DFT results

We ran PBEsol on Lu4SO7 [Cm, monoclinic] and found that its mean electron mass is 1.77 electron masses.
When AgBO2 [C2/c, monoclinic] is calculated with r²SCAN+D3(BJ), the mean electron mass is 0.70 electron masses.
We ran HISS on a 2D slab of CrS2 [R3m, rhombohedral] (layer count 2) and found that its mean electron mass is 0.50 electron masses.
When Cd3HgMg2O6 [P1] is calculated with PBEsol, the mean electron mass is 0.14 electron masses.
We ran r2SCAN on Cu2ZnGa2Se5 [Cm, monoclinic] (remark: doubtful: the gap is so narrow that the bands may be inverted) and found that its mean electron mass is 0.07 electron masses.
When Sn4SeSTe2 [Pm, monoclinic] is calculated with optB88-vdW, the mean electron mass is 0.20 electron masses.
When B8As3P5 [Cm, monoclinic] is calculated with PBEsol, the mean electron mass is 0.30 electron masses.
We ran TM on LaInZnTe3 [P21/m, monoclinic] and found that its mean electron mass is 0.24 electron masses.
When BaSeAsPO8 [Cm, monoclinic] is calculated with r2SCAN, the mean electron mass is 0.88 electron masses.
When RbNaCdO2 [C2/c, monoclinic] is calculated with BEEF-vdW, the mean electron mass is 0.33 electron masses.
We ran r²SCAN+SOC on Pb4CdTe5 [C2/m, monoclinic] (remark: doubtful: the gap is so narrow that the bands may be inverted) and found that its mean electron mass is 0.07 electron masses.
We ran PBEsol on InGa4PAs4 [Imm2] and found that its mean electron mass is 0.03 electron masses.